First-principles data

| formula | space group | system | method | result |
|---|---|---|---|---|
| NiTi2Te6 | P-3m1, #164 | partner: SrTiO3(001) | r2SCAN+rVV10 | adhesion energy per unit area on SrTiO3(001) at the r²SCAN+rVV10 level 0.44 J m⁻² |
| In3Zr4SnTe4 | P-4m2 | - | r2SCAN+rVV10 | adhesion energy per unit area on SrTiO3(001) at the r²SCAN+rVV10 level 0.50 J m⁻²; ratio of work of adhesion to work of cohesion for the interface with SrTiO3(001) (DFT, r2SCAN+rVV10) 0.42 |